crystal; space group; case; theory; remark; result
initially clean amorphous InGaZnO4 with 1.7 O atoms per nm² each replaced by 2 F; -; 1.16 nm² cell; r2SCAN+rVV10; one patch of a glass that a learned potential made; modification-induced vacuum level shift, measured against the potential deep inside the slab 0.17 eV
the gas-phase dissociation Ir(PF3)3 → Ir(PF3)2 + PF3; -; -; ωB97M-V//ωB97X-D3(BJ); not checked against measurements; D_0 1.87 eV
dissociation of adsorbed MoN into adsorbed Mo and N on Mo(111); -; -; r2SCAN+rVV10//rev-vdW-DF2; the same calculation in rev-vdW-DF2 missed its lab check; forward barrier Ea,fwd, referenced to the adsorbed reactant 0.87 eV
cubic rhodium metal; #225; Ag diffusing by the vacancy mechanism, on Rh's site, paired with a vacancy of Rh; RPBE on r2SCAN geometries; not checked against measurements; "3D migration barrier 1.70 eV; maximum saddle-point energy of the dopant-moving jumps, with the lowest dopant–vacancy pair as zero 0.98 eV; solute–vacancy binding enthalpy at 0 K (positive when the pair is bound) 0.21 eV"
amorphous SiO2 surface bearing 4.1 OH groups per nm²; -; "reaction O-H* + Hf(NMe2)4 → O-Hf(NMe2)3* + HNMe2 (Hf(NMe2)4 = tetrakis(dimethylamido)hafnium) at a full inhibitor layer of (3-aminopropyl)triethoxysilane (bound by APTES + H* → SiC7H18NO2* + C2H6O; 1.4 per nm²), less one molecule per cell,, 1.45 nm² cell, gas at 10 Pa"; transition-state theory on r2SCAN+rVV10; "not checked against measurements; from a constrained structure, not a true saddle; one patch of a glass that a learned potential made; the slab has a lower form; with estimated vibrations"; "log10 of the back-reaction rate constant in s⁻¹ at 250 °C 3.1; log10 of the reactive sticking coefficient at 250 °C 0.0"
[Zn(H2O)6]²⁺ + HO2⁻ = [Zn(HO2)(H2O)5]⁺ + H2O (aqueous); -; ligand, in any protonation state: peroxide; PBE0-D3(BJ)/SMD//B3LYP-D4 with no outer waters; "the same calculation in ωB97M-V/SMD missed its lab check; the method's mean absolute error on like measurements is 8.8 log units"; log10 of the complex formation constant at 25 °C 9.9
Ag in place of one Cu atom 5.4 Å below the Cu(100) surface; -; -; BEEF-vdW on rescaled rev-vdW-DF2 geometries; the same calculation in rev-vdW-DF2 missed its lab check on pure metals; reaction energy ΔE for host + Ag(s) → Ag-substituted host + Cu(s) 0.43 eV
silicon; -; complex of an interstitial Li atom and a lattice vacancy (Li_{i}–V_{Si}), net spin 2 μB at charge -1 and 1 μB at charge -2; HSE06; "the spin is unsure; such barriers missed their lab check, and real ones can be far lower"; "Eb,n (classical, CC diagram, q = -1 before capture) 0.00 eV; nonradiative electron capture barrier in the Marcus approximation, charge state -1 before capture 0.00 eV; activation barrier for capture of a hole at charge -2, Marcus model 0.98 eV"